Simulation summary

r2SCAN meta-GGA gives the (001) face of PbPd₅P (P4/mmm) a surface energy per unit area of 1.05 J/m2.
r2SCAN meta-GGA predicts that the (010) face of Cd₁₅Mg₈GeS₂₄ (P1) has a surface energy per unit area of 0.36 J/m2.
r2SCAN meta-GGA gives the (01-11) surface of Y2PdZn16 (R3m) a surface energy per unit area of 1.26 J/m2.
r2SCAN meta-GGA predicts that the (112̄0) face of willemite (Zn₂SiO₄) has a surface energy per unit area of 1.13 J/m2.
r2SCAN meta-GGA predicts that the (0001) face of PtRh (R3̄m) has a surface energy per unit area of 1.98 J/m2.
r2SCAN meta-GGA predicts that the (001) face of CoFe₅Ge₆ (P2/m) has a surface energy per unit area of 1.28 J/m2.
r2SCAN+rVV10 predicts that the (111) face of RuHg₁₂Mg₃S₁₆ (Fmm2) has a surface energy per unit area of 0.45 J/m2.
r2SCAN meta-GGA gives the (10-3) surface of Ba6RhAu3 (P21/c) a surface energy per unit area of 0.43 J/m2.
r2SCAN meta-GGA predicts that the (012) face of Al₁₃Fe₂ (P1̄) has a surface energy per unit area of 1.13 J/m2.
GGA-PBEsol predicts that the (211) face of Zn₁₆Cu₇Zr₆ (Fm3̄m) has a surface energy per unit area of 1.83 J/m2.
r2SCAN meta-GGA predicts that the (213) face of chalcopyrite SnBeP₂ (remark: may be polar) has a surface energy per unit area of 1.09 J/m2.
r2SCAN meta-GGA gives the (010) face of Ti₃MgLa₂Sr₂O₁₂ (P1) a surface energy per unit area of 1.31 J/m2.
r2SCAN meta-GGA predicts that the (131) face of Ni₉Sr₂Ge (Cmmm) has a surface energy per unit area of 1.52 J/m2.
r2SCAN meta-GGA gives the (230) face of ZnCd₃O₄ (Pmn2₁) a surface energy per unit area of 0.98 J/m2.
r2SCAN meta-GGA predicts that the (112̄0) face of GaNaSiO₄ (P6₃) (remark: perhaps lowered by a distortion) has a surface energy per unit area of 1.23 J/m2.
r2SCAN meta-GGA gives the (102) surface of Nd3IrSi2 (Pnma) a surface energy per unit area of 1.05 J/m2.
r2SCAN meta-GGA gives the (301) surface of Nb2ReB2 (P4/mbm) a surface energy per unit area of 3.42 J/m2.
r2SCAN meta-GGA gives the (210) face of FeB₂ (Pnma) (without spin polarization) a surface energy per unit area of 2.77 J/m2.
RPBE predicts that the (11-21) surface of Pd6S (P-31c) has a surface energy per unit area of 0.89 J/m2.
r2SCAN meta-GGA gives the (012) face of Zn₈Ge₄Si₄P₁₅N (P1) (remark: may be polar) a surface energy per unit area of 1.05 J/m2.
r2SCAN meta-GGA predicts that the (013) face of Al₄Gd (Imma) has a surface energy per unit area of 1.17 J/m2.
r2SCAN meta-GGA gives the (001) surface of SrPd6HgBi4 (P-1) a surface energy per unit area of 0.61 J/m2.
r2SCAN meta-GGA predicts that the (122) face of PdNd₄O₇ (P1̄) (remark: perhaps lowered by a distortion) has a surface energy per unit area of 1.15 J/m2.
r2SCAN meta-GGA gives the (210) face of CoFe₃ (P4/mmm) a surface energy per unit area of 2.77 J/m2.